Computed values

gaseous (tert-butyl)arsine (AsH2(tBu)), C atom (bonded to 3 H and C; one of 3 alike), isolated gas-phase molecule; r²SCAN ΔSCF on r²SCAN+rVV10 geometries (remark: its lab check passed, but lacked some of these elements); C 1s core ionization energy (vacuum-level reference, calibrated using one measured peak) 290.50 eV; C 1s binding energy shift relative to C bonded to 4 H in gas-phase CH4 -0.34 eV; initial-state contribution to the carbon 1s chemical shift from carbon with 4 bonded hydrogen neighbours in CH4 vapour 0.45 eV; final-state effect on the C 1s core-electron binding energy shift from C bonded to 4 H in gaseous CH4 -0.79 eV
hydroxylated anatase TiO2(001) at a terminal OH coverage of 4.7 nm⁻², C atom (in C6H15O3Ti; bonded to 3 H and C; one of 4 alike) of the adsorbed product of the step O-Ti(OiPr)3* + H2O → O-Ti(OH)(OiPr)2* + iPrOH (earlier: Ti(OiPr)4 binds at O-H and loses OiPr as iPrOH), adsorption density 0.78 nm⁻²; r²SCAN ΔSCF on r²SCAN+rVV10 geometries (remark: its lab check passed, but had no case like this; the real surface's full reconstruction is left out; the product may have lower forms); C 1s core-level binding energy (CLBE, from the surface's pre-adsorption vacuum level, aligned to one measured peak) 289.97 eV
non-crystalline HfO2 carrying 6.7 OH per nm² of surface, C atom (bonded to H and 2 O) of intact adsorbed HCOOH, adsorption density 0.84 nm⁻²; r²SCAN ΔSCF on r²SCAN+rVV10 geometries (remark: its lab check passed, but had no case like this; one small patch, and a learned potential made the glass; at best metastable, as a reacted form is lower; less sure, as electrons probably drifted into a level that the hole pulls down); C 1s core-level binding energy (CLBE, from the surface's pre-adsorption vacuum level, aligned to one measured peak) 293.67 eV
bare cubic TaN(100), distorted, C atom (bonded to O and Mo; one of 4 alike) of intact adsorbed Mo(CO)6, coverage 0.65 per nm²; r²SCAN ΔSCF on r²SCAN+rVV10 geometries (remark: its lab check passed, but had no case like this; the thin slab distorts; the surface is metastable, as it has a lower form; the slab is probably too thin, so it may be 0.4 eV off); binding energy of the C 1s photoemission line (zero at the Fermi level, calibrated using one measured line) 286.19 eV
bare NiAl(110), C atom (bonded to 3 H and C; one of 3 alike) of intact adsorbed GaEt3, coverage 1.08 per nm²; RPBE ΔSCF on r²SCAN+rVV10 geometries (remark: its lab check passed, but had no case like this; at best metastable, as a reacted form is lower); binding energy of the C 1s photoemission line (zero at the Fermi level, calibrated using one measured line) 284.31 eV
pristine RuAl (110) facet, C atom (bonded to 2 H and C, and to Ru of the surface) of intact adsorbed GaEt3, adsorption density 1.00 nm⁻²; r²SCAN ΔSCF on r²SCAN+rVV10 geometries (remark: its lab check passed, but had no case like this; partly dissociated, with a bond stretched by over 18%; at best metastable, as a reacted form is lower); binding energy of the C 1s photoemission line (zero at the Fermi level, calibrated using one measured line) 283.79 eV
Mo(110), with half a layer of O in threefold hollows (2×1), C atom (bonded to O and Ru) of intact adsorbed tricarbonyl(2,3-dimethylbutadiene)ruthenium, coverage 0.89 per nm²; RPBE ΔSCF on r²SCAN+rVV10 geometries (remark: its lab check passed, but had no case like this; at best metastable, as a reacted form is lower); binding energy of the C 1s photoemission line (zero at the Fermi level, calibrated using one measured line) 286.35 eV
α-cristobalite SiO2(101) with 2.4 OSiMe3 and 2.4 OH per nm², C atom (in a molecule with no bond to the surface; bonded to H and 2 C; one of 3 alike) of intact adsorbed pyridine, coverage 0.61 per nm²; r²SCAN ΔSCF on r²SCAN+rVV10 geometries (remark: its lab check passed, but had no case like this; one of several forms of this termination); C 1s core-level binding energy (CLBE, from the surface's pre-adsorption vacuum level, aligned to one measured peak) 290.48 eV